Task: estimate the rVV10+SOC result for MoVS2Se2 (P-6m2).
Answer: density of states within about 0.2 eV of the Fermi level 0.409 states/eV per atom, largest spin moment on one atom 0.793 μB and largest orbital moment on one atom, in size 0.008 μB

Q: What does LDA give for rhombohedral BaIrF6 (barium hexafluoroiridate(IV)) (No. 166) (+0.75% biaxial strain in the (11-20) plane)?
A: The net moment is 0.12 μB per atom.